Computed values

At the PBEsol+U+SOC level, CuAl3P2S2 in P-4m2 shows a cell volume per atom of 19.4 A^3/atom.